monoclinic HfO2 (P21/c), La on Hf's site, charge +2, spin 3/2, about C1 symmetry, nucleus: Hf with 7 O at 2.00 to 2.31 Å, 7.45 Å from the atom with the most spin by PBEsol on HSE06 geometries (remark: a lower, rearranged state exists; the isotropic part lacks core polarization) -> A_iso(¹⁷⁷Hf) -5.22 MHz, axial part (A∥ − A_iso)/2 of the ¹⁷⁷Hf hyperfine tensor 0.46 MHz
α-Al2O3, carbon substitutional on aluminum, net spin 0 μB at charge +1 and 1 μB at charge 0 by HISS (remark: such values missed their lab check) -> Franck–Condon shift dFC in charge state +1, from the geometry of charge state 0 2.30 eV, electron–phonon coupling strength (Huang–Rhys factor) in charge state +1, from the geometry of charge state 0 26, effective phonon energy at charge +1, +1/0 configuration coordinate 86 meV, Franck–Condon shift dFC in charge state 0, from the geometry of charge state +1 1.94 eV, electron–phonon coupling strength (Huang–Rhys factor) in charge state 0, from the geometry of charge state +1 23, effective phonon energy at charge 0, +1/0 configuration coordinate 80 meV
4H-SiC (P63mc, no. 186), rhenium substitutional on silicon, in its lowest form at each charge by DD-r²SCAN (remark: not checked against measurements) -> relaxation volume of the defect with charge +1, electron chemical potential at the VBM 6.1 Å³, ΔV_rel (q = +1, EF = EC) 6.5 Å³, formation energy shift per percent of tensile biaxial (001) strain, q = +1, at EF = EV -219 meV/%, strain derivative of the defect formation energy under uniaxial tension along [100], charge state +1, Fermi level at the VBM -87 meV/%
c-BN, magnesium–vacancy complex (Mg_B–Va_N), charge -2, atom: N with 3 B at 1.49 to 1.51 Å and 1 Mg at 1.90 Å, 1.9 Å from the defect by PBEsol ΔSCF on r²SCAN geometries (remark: such values missed their lab check; the ground state's spin is unsure) -> N 1s core-level binding energy shift from the defect-free crystal -2.69 eV
O diffusion along the bcc-W Σ13 (510)[001] symmetrical tilt grain boundary by RPBE (remark: the same calculation in r2SCAN missed its lab check) -> activation energy Q for diffusion parallel to [001], incl. any defect formation 0.78 eV, activation energy Q for diffusion parallel to [1-50], incl. any defect formation 3.25 eV, activation energy in the easiest direction minus the bulk value 0.58 eV, difference between grain-boundary and bulk activation energies plus segregation energy (lowest-barrier direction) -2.57 eV
α-quartz SiO2(10-10) with 7.6 vicinal silanols per nm², etch step (*O)3Si(OH) + HF(g) + NH3(g) → (*O)3SiF + H2O(g) + NH3(g) (HF replacing OH, with NH3 as the proton's relay), 1.31 nm² cell by HSE06-D3(BJ)//r²SCAN+rVV10 with a CCSD(T) cluster correction (remark: r2SCAN+rVV10 missed its lab check on barriers; a higher saddle may lie on the way; a proton is already shared or passed in the adsorbed state; the saddle covers only a later part of the step) -> activation energy from the adsorbed state 1.23 eV, overall energy barrier (largest increase from any state to a subsequent one, including desorption) 1.56 eV
the reaction Al(CH3)F2* → Al(CH3)F* + F* on Rh(100) by harmonic transition-state theory on r²SCAN+rVV10//rev-vdW-DF2 (remark: the same calculation in rev-vdW-DF2 missed its lab check on barriers) -> decadic logarithm of the forward rate coefficient in s⁻¹ at 200 °C 4.1, decadic logarithm of the forward rate coefficient in s⁻¹ at 300 °C 5.7, decadic logarithm of the forward rate coefficient in s⁻¹ at 400 °C 6.8, log10 of the backward rate constant in site⁻¹ s⁻¹ at 300 °C and unit coverages 8.4, log10 γ at 300 °C, γ = reaction probability per gas-surface collision 0.0
interstitial H in amorphous In-Ga-Zn oxide (In:Ga:Zn = 5:1:3) by hybrid DFT (HSE06) (remark: a learned potential made the glass; the activation energy is too high, to judge by measurements) -> SD across samples of the long-range migration barrier (from the deepest site), charge +1 0.18 eV
amorphous Hf2Si2O5N2 network, reaction Hf-O + H2 → Hf-H + H-O of one molecule with one Hf-O bond, at one 2.11 Å bond picked for a low product, with the attacked Hf bonded to 4 O and 2 N, and the leaving O to 3 Hf at angles of 91° and 122° to the bond, before the molecule comes by r²SCAN+rVV10 (remark: a learned potential made the glass) -> Bader charge on Hf at the site of attack 2.53 e, Bader charge of the leaving oxygen -1.33 e
Mo diffusion along the coincidence interface of Ru(0001) with Si-terminated 3C-SiC(111), matched at 4:3 surface cells, rotated by 30°, SiC strained by 1.4% and 1.4% by DFT (r2SCAN) (remark: this method missed its lab check; an idealized interface) -> activation energy Q for diffusion parallel to [2-1-10], incl. any defect formation 4.45 eV, activation energy Q for diffusion parallel to [01-10], incl. any defect formation 4.45 eV, activation energy in the easiest direction minus the bulk value -0.81 eV, difference between grain-boundary and bulk activation energies plus segregation energy (lowest-barrier direction) -1.24 eV
diamond cubic Si (Fd-3m), Al on Si's site next to Ga on Si's site, net spin 0 μB at charge 0 and 1 μB at charge -1 by DD-r²SCAN (remark: from an extrapolated curve; such barriers missed their lab check, and real ones can be far lower) -> classical e⁻ capture barrier (CCD curve crossing, q_initial = 0) 0.18 eV, classical hole capture barrier at charge -1 from the configuration coordinate diagram 0.19 eV
interstitial O near the interface of Al2O3 on Ge(001), 6.7 Å into the Ge from interface 2, the lower (001) face of Ge against Al2O3, bonded to 2 Ge at charge 0, Fermi level at the VBM of Ge, against O2 molecules by DFT (r2SCAN) (remark: one site in one model; not converged with the cell's size; not checked against measurements) -> defect formation energy E_f for q = 0 -1.64 eV
non-crystalline In–Ga–Zn oxide with [In]:[Ga]:[Zn] = 2:1:2, O atom (bonded to 3 In and 1 Zn; 3.64 Å from the defect) at an O vacancy holding two H (charge +2; as one H on metal and a hydroxyl; the missing O was bonded to 2 In and 1 Zn; nearest metals In at 1.8 Å, Zn at 2.5 Å, Zn at 2.7 Å, In at 2.8 Å and Zn at 3.2 Å) by LAK on r²SCAN geometries (remark: such values missed their lab check; a learned potential made the glass; the structure isn't a minimum in HSE06; includes a lasting rearrangement of the glass) -> ¹⁷O quadrupole coupling constant (C_Q) 1.16 MHz
rutile SnO2 (P42/mnm, no. 136), antimony–zinc complex (Sb_Sn–Zn_Sn), charge 0, spin 1/2, about Cs symmetry, nucleus: Sn with 6 O at 2.00 to 2.13 Å, 2.13 Å from the atom with the most spin by PBEsol on HSE06 geometries -> ∫(ρ↑ − ρ↓) dV over the atom's Voronoi cell -0.005 electrons
bare (10-10) surface of AlN, etch step *NH2 + *NH → *N + NH3(g) (NH3 forming from NH2 and a neighbouring NH; once the site has reacted with 3 HBr), 0.93 nm² cell by r²SCAN+rVV10 (remark: the initial surface may have a lower form) -> HOMO level of the slab before the etch step (E_vac = 0) -6.74 eV, energy of the lowest unoccupied state of the initial slab, referenced to vacuum -3.67 eV
aqueous Si(OSiH3)(OH)2-OSiH3 + OH⁻ reaction (Si–O cleavage, SiO2 cluster model), 2 further explicit waters, etchant at 1 mol/L, associative path by PBE0-D3(BJ)/SMD//B3LYP-D4 (remark: this method missed its lab check) -> Gibbs energy change ΔG for forming the prereaction complex from the separated reactants at 25 °C -28.8 kJ mol⁻¹, ΔG_TS1 referenced to the separate reactants (Si–O bond making and H transfer, T = 25 °C) 32.6 kJ mol⁻¹, Gibbs free energy of the intermediate (adduct) relative to the separated reactants at 25 °C -2.8 kJ mol⁻¹, Gibbs energy at 25 °C of the second transition state, where the silicon–oxygen bond breaks, referenced to infinitely separated reactants 22.8 kJ mol⁻¹, Gibbs energy ΔG of the post-reactive complex relative to the reactants at infinite separation (25 °C) -28.8 kJ mol⁻¹